Computed values

Q: What does GFN1-xTB (tight binding) give for HfZr3Se2S6 (space group C2, no. 5) (remark: doubtful: the cell and its end members may not have kept one structure)?
A: The energy relative to the composition-weighted average of HfZr3S8 and HfZr3Se8 in their C222 forms is -13.46 meV/atom.

Q: What does DFT-PBEsol give for HfZr3Se4S4 (space group C2, no. 5) (remark: doubtful: it includes the strain energy of another functional's geometry)?
A: The energy relative to the composition-weighted average of HfZr3S8 and HfZr3Se8 in their C222 forms is 17.49 meV/atom.